Simulation summary

crystal; system; theory; remark; result
N-incorporated SiO2 on Si(110); "Si atom (bonded to 4 Si at 2.31 to 2.41 Å; 0.9 Å into the Si from the interface) in a stack"; HSE; one small model of the interface; intrinsic-atomic-orbital (IAO) charge of Si (ground state) -0.19 e
C2H2* dissociation to 2 CH* on Rh(111) pre-covered with 11.9 O atoms/nm²; surface cell area 1.01 nm²; rev-vdW-DF2; "this method missed its lab check on clean surfaces' barriers; the layer rearranges into a higher form than its reference, and a lower one may exist"; "activation barrier from the adsorbed reactant 1.49 eV; reverse activation barrier from the separately adsorbed products 1.40 eV"